DFT results

When Ag3Sc2GeSe6 (C2/m) is calculated with r2SCAN, the Se 4p PDOS per atom integrated over occupied states is 4.7 and the Se 4p-band center vs. EF (occupied states) is -2.91 eV.